First-principles data

nickel disilicide (space group Fm-3m, no. 225), site-exchange disorder, chemical long-range order 0.74 on a scale from 0 for random to 1 for ordered by PBEsol -> root mean square deviation (RMSD) of atomic positions from the lattice sites 0.19 Å, largest principal strain against the perfect crystal at equal volume (in any cell, uncertain by up to 2 points) 1.6 %
molybdenum (space group Im-3m, no. 229), random substitution of molybdenum by aluminum, concentration of 6.0 per 100 host sites by PBEsol -> root mean square deviation (RMSD) of atomic positions from the lattice sites 0.03 Å, largest principal strain against the perfect crystal at equal volume (in any cell, uncertain by up to 2 points) 0.1 %
Al3Pd2 (space group P-3m1, no. 164), site-exchange disorder, chemical long-range order 0.75 on a scale from 0 for random to 1 for ordered by PBEsol -> root mean square deviation (RMSD) of atomic positions from the lattice sites 0.36 Å, largest principal strain against the perfect crystal at equal volume (in any cell, uncertain by up to 2 points) 0.6 %
vanadium trialuminide (space group I4/mmm, no. 139), randomly distributed V vacancies, D0_22 phase, defects on 25% of V sites, or 6.2 per 100 total sites by PBEsol -> root mean square deviation (RMSD) of atomic positions from the lattice sites 0.05 Å, largest principal strain against the perfect crystal at equal volume (in any cell, uncertain by up to 2 points) 0.4 %
ditantalum nitride (space group P-3m1, no. 164), random substitution of nitrogen by boron, 3.0 defects per 100 lattice sites, i.e. 9% of the N sublattice by PBEsol -> root mean square deviation (RMSD) of atomic positions from the lattice sites 0.02 Å, largest principal strain against the perfect crystal at equal volume (in any cell, uncertain by up to 2 points) 0.2 %
tungsten disilicide (space group I4/mmm, no. 139), randomly located carbon interstitial defects (C_i), concentration of 12.2 per 100 host sites by PBEsol (remark: the interstitials may not be on their most stable site; a cell changed shape, which a film might not allow) -> root mean square deviation (RMSD) of atomic positions from the lattice sites 0.27 Å, largest principal strain against the perfect crystal at equal volume (in any cell, uncertain by up to 2 points) 4.3 %, average number of Si neighbors per interstitial atom 3, average number of W neighbors per interstitial atom 1.9
ruthenium metal (space group P63/mmc, no. 194), randomly located carbon interstitial defects (C_i), concentration of 3.1 per 100 host sites by PBEsol -> root mean square deviation (RMSD) of atomic positions from the lattice sites 0.06 Å, largest principal strain against the perfect crystal at equal volume (in any cell, uncertain by up to 2 points) 0.1 %, average number of Ru neighbors per interstitial atom 6
TaN (space group Fm-3m), randomly placed N vacancies, 12.0 per 100 lattice sites, or 24% of the N sites by PBEsol (remark: the perfect host distorts too; part may come from the host's own distortion) -> root mean square deviation (RMSD) of atomic positions from the lattice sites 0.11 Å, largest principal strain against the perfect crystal at equal volume (in any cell, uncertain by up to 2 points) 0.7 %
pentatungsten trisilicide (space group I4/mcm, no. 140), random substitution of tungsten by silicon, 6.2 defects per 100 lattice sites, i.e. 10% of the W sublattice by PBEsol -> root mean square deviation (RMSD) of atomic positions from the lattice sites 0.15 Å, largest principal strain against the perfect crystal at equal volume (in any cell, uncertain by up to 2 points) 0.6 %
tantalum monocarbide (space group Fm-3m, no. 225), random substitution of carbon by oxygen, 2.9 defects per 100 lattice sites, i.e. 6% of the C sublattice by PBEsol -> root mean square deviation (RMSD) of atomic positions from the lattice sites 0.06 Å, largest principal strain against the perfect crystal at equal volume (in any cell, uncertain by up to 2 points) 0.1 %
WC (space group P-6m2), randomly placed W vacancies, 2.9 per 100 lattice sites, or 6% of the W sites by PBEsol -> root mean square deviation (RMSD) of atomic positions from the lattice sites 0.05 Å, largest principal strain against the perfect crystal at equal volume (in any cell, uncertain by up to 2 points) 0.5 %
aluminum (space group Fm-3m, no. 225), random substitution of aluminum by silicon, concentration of 12.0 per 100 host sites by PBEsol -> root mean square deviation (RMSD) of atomic positions from the lattice sites 0.04 Å, largest principal strain against the perfect crystal at equal volume (in any cell, uncertain by up to 2 points) 1.5 %
AlIr (space group Pm-3m, no. 221), random substitution of aluminum by iridium, 11.8 defects per 100 lattice sites, i.e. 24% of the Al sublattice by PBEsol (remark: a cell changed shape, which a film might not allow) -> root mean square deviation (RMSD) of atomic positions from the lattice sites 0.18 Å, largest principal strain against the perfect crystal at equal volume (in any cell, uncertain by up to 2 points) 12.2 %
Al3Hf (space group I4/mmm, no. 139), site-exchange disorder, D0₂₂ structure, long-range order parameter S = 0.00, with 1 for perfect order and 0 for a random alloy by PBEsol (remark: a cell changed shape, which a film might not allow) -> root mean square deviation (RMSD) of atomic positions from the lattice sites 0.30 Å, largest principal strain against the perfect crystal at equal volume (in any cell, uncertain by up to 2 points) 11.9 %
osmium monosilicide (space group Pm-3m, no. 221), site-exchange disorder, chemical long-range order 0.75 on a scale from 0 for random to 1 for ordered by PBEsol (remark: the lattice partly rebuilt itself on relaxing) -> root mean square deviation (RMSD) of atomic positions from the lattice sites 0.35 Å, largest principal strain against the perfect crystal at equal volume (in any cell, uncertain by up to 2 points) 2.6 %
RhAl (space group Pm-3m), randomly placed Rh atoms on Al sites, 6.1 per 100 lattice sites, or 12% of the Al sites by PBEsol -> root mean square deviation (RMSD) of atomic positions from the lattice sites 0.09 Å, largest principal strain against the perfect crystal at equal volume (in any cell, uncertain by up to 2 points) 1.5 %
TiAl (space group P4/mmm), antisite disorder, long-range order parameter 0.90, where 1 is ordered and 0 random by PBEsol -> root mean square deviation (RMSD) of atomic positions from the lattice sites 0.04 Å, largest principal strain against the perfect crystal at equal volume (in any cell, uncertain by up to 2 points) 1.1 %
Al3Ti (space group I4/mmm), randomly placed Al atoms on Ti sites, D022 structure, 12.0 per 100 lattice sites, or 48% of the Ti sites by PBEsol (remark: a cell changed shape, which a film might not allow) -> root mean square deviation (RMSD) of atomic positions from the lattice sites 0.07 Å, largest principal strain against the perfect crystal at equal volume (in any cell, uncertain by up to 2 points) 4.9 %
nickel monoaluminide (space group Pm-3m, no. 221), random distribution of nickel vacancies, 2.8 defects per 100 lattice sites, i.e. 6% of the Ni sublattice by PBEsol -> root mean square deviation (RMSD) of atomic positions from the lattice sites 0.04 Å, largest principal strain against the perfect crystal at equal volume (in any cell, uncertain by up to 2 points) 0.3 %
titanium (space group P63/mmc, no. 194), randomly located boron interstitial defects (B_i), concentration of 12.0 per 100 host sites by PBEsol (remark: the lattice partly rebuilt itself on relaxing; a cell changed shape, which a film might not allow) -> root mean square deviation (RMSD) of atomic positions from the lattice sites 0.38 Å, largest principal strain against the perfect crystal at equal volume (in any cell, uncertain by up to 2 points) 3.3 %, average number of Ti neighbors per interstitial atom 7.2
TiN (space group Fm-3m), randomly placed H atoms on N sites, 2.9 per 100 lattice sites, or 6% of the N sites by PBEsol -> root mean square deviation (RMSD) of atomic positions from the lattice sites 0.03 Å, largest principal strain against the perfect crystal at equal volume (in any cell, uncertain by up to 2 points) 0.2 %
ZrSi2 (space group Cmcm), antisite disorder, long-range order parameter 0.89, where 1 is ordered and 0 random by PBEsol -> root mean square deviation (RMSD) of atomic positions from the lattice sites 0.27 Å, largest principal strain against the perfect crystal at equal volume (in any cell, uncertain by up to 2 points) 1.3 %
trivanadium silicide (space group Pm-3n, no. 223), random distribution of silicon vacancies, 6.2 defects per 100 lattice sites, i.e. 25% of the Si sublattice by PBEsol (remark: many defects may have changed form on relaxing) -> root mean square deviation (RMSD) of atomic positions from the lattice sites 0.50 Å, largest principal strain against the perfect crystal at equal volume (in any cell, uncertain by up to 2 points) 1.6 %
Al3Ru2 (space group I4/mmm, no. 139), random substitution of aluminum by ruthenium, 6.0 defects per 100 lattice sites, i.e. 10% of the Al sublattice by PBEsol -> root mean square deviation (RMSD) of atomic positions from the lattice sites 0.09 Å, largest principal strain against the perfect crystal at equal volume (in any cell, uncertain by up to 2 points) 2.1 %
Al2Y (space group Fd-3m, no. 227), random distribution of aluminum vacancies, 5.9 defects per 100 lattice sites, i.e. 9% of the Al sublattice by PBEsol -> root mean square deviation (RMSD) of atomic positions from the lattice sites 0.04 Å, largest principal strain against the perfect crystal at equal volume (in any cell, uncertain by up to 2 points) 0.5 %
Al3Ni (space group Pnma, no. 62), random distribution of nickel vacancies, 6.2 defects per 100 lattice sites, i.e. 25% of the Ni sublattice by PBEsol -> root mean square deviation (RMSD) of atomic positions from the lattice sites 0.10 Å, largest principal strain against the perfect crystal at equal volume (in any cell, uncertain by up to 2 points) 1.5 %
Pd2Si (space group P-62m), randomly placed Si atoms on Pd sites, 5.8 per 100 lattice sites, or 9% of the Pd sites by PBEsol (remark: part may come from the host's own distortion; many defects may have changed form on relaxing; a cell changed shape, which a film might not allow) -> root mean square deviation (RMSD) of atomic positions from the lattice sites 0.25 Å, largest principal strain against the perfect crystal at equal volume (in any cell, uncertain by up to 2 points) 8.8 %
cobalt (space group P63/mmc, no. 194), randomly located carbon interstitial defects (C_i), 12.0 for every 100 sites of the host lattice, starting from ferromagnetic order by PBEsol -> root mean square deviation (RMSD) of atomic positions from the lattice sites 0.09 Å, largest principal strain against the perfect crystal at equal volume (in any cell, uncertain by up to 2 points) 0.4 %, average number of Co neighbors per interstitial atom 6